DFT results

amorphous InGaZnO$_4$, O atom (neighbours Ga at 1.87 Å (which has 4 O), In at 2.16 Å (5 O), Zn at 2.26 Å (5 O), In at 2.34 Å (5 O); 2.39 Å from the defect) at an O vacancy (charge +2; the missing O was bonded to 3 In and 1 Zn; nearest metals Zn at 1.7 Å, In at 2.2 Å, In at 2.3 Å, Ga at 3.1 Å and Ga at 3.3 Å), 1 eV broadening, energy scale calibrated to ZnO's measured peak / r2SCAN with a full core hole (remark: not checked against measurements; a learned potential made the glass; includes a lasting rearrangement of the glass) / σ$_{peak}$ (O K-edge absorption, 1st of 2 peaks) 1.13 Mb / O K-edge XAS peak cross-section (peak 2 of 2) 0.99 Mb